First-principles data

| crystal | symmetry | method | remark | ΔE relative to R-3c [meV/atom] |
|---|---|---|---|---|
| ferroelectric LiNbO3 | R3c | r²SCAN | doubtful: it includes the strain energy of another functional's geometry | -32.58 |